Q: What does r2SCAN give for arsenic incorporated on the sulfur sublattice (site 2 of 2) in Cd₃SSeTe (#156) (1 in 6)?
A: The lattice constant a is 4.362 angstrom, the c-axis lattice parameter is 21.67 angstrom, the ⟨dNN⟩ (dopant site, 4-fold coordination) is 2.589 angstrom and the per-atom volume change ΔV/V0 is 0.116 %.

Q: What does PBEsol give for the (111) surface of L12 AuCu3 (Pm-3m) (8.6 Å film)?
A: The mean nearest-neighbour (NN) spacing is 2.576 angstrom, the z_max − z_min of the slab's atomic positions is 6.511 angstrom and the smallest interatomic separation is 2.548 angstrom.

Task: estimate the r2SCAN result for the (001) surface plane of Hf-Au compound Hf₂Au (#139) (17.3 Å film).
Answer: D(E) averaged from about 0.2 eV below to about 0.2 eV above EF 1.006 states/eV per atom

When AlN (phase not stated) is measured, the electron affinity is 1.9 eV (clean surface, approximate).
Q: What does LAK give for the (110) surface of AlN (Fm-3m) (10.0 Å film)?
A: The E_vac − E_CBM is 3.11 eV.

Task: estimate the PBE result for the (100) surface plane of Al₃N₂P (#44) (10.0 Å film).
Answer: VBM depth below vacuum 5.43 eV

Task: estimate the SevenNet-0 (machine-learned potential) result for CoNiGeSi (#25) (remark: doubtful: it relaxed to a cell whose proportions differ from the given one's by over 8%).
Answer: mean atomic volume 12.2 Å³ per atom

Task: estimate the PBE result for the (100) surface of Si3GeSn2 (Imm2) (6.1 Å film, hydrogen-capped).
Answer: VBM depth below vacuum 4.58 eV

Task: estimate the PBE+U result for a neutral vacant titanium site in HfTiO₄ (hafnium titanium oxide) (#18) (24-atom cell).
Answer: total spin magnetic moment of the cell 4 Bohr magnetons and maximum spin magnetic moment on a single atom 0.666 Bohr magnetons

Experiment gives undoped AlAs (F-43m) a band gap of 2.16 eV (approximate).
Task: estimate the PBEsol result for germanium incorporated on the aluminum sublattice in wurtzite AlAs (1 in 18).
Answer: calculated widest DOS gap near the Fermi level EF 0.779 eV and calculated occupied-unoccupied gap 0.000 eV

Q: What does MACE-MPA-0 (machine-learned potential) give for a neutral Li interstitial in LiC (Immm) (32-atom cell, Li-rich)?
A: The E_form is -0.80 eV.

Q: What does LAK give for PtPd₂NiSi₂Ge₂ (#6) (remark: doubtful: it includes the strain energy of another functional's geometry)?
A: The enthalpy of mixing ΔH_mix from the Pm end members PtPd₂NiGe₄ and PtPd₂NiSi₄ is 10.52 meV/atom.

Q: What does LDA give for a sheet of Sb2Te3 (R-3m) (1 layer)?
A: The E_vac − E_CBM is 4.45 eV.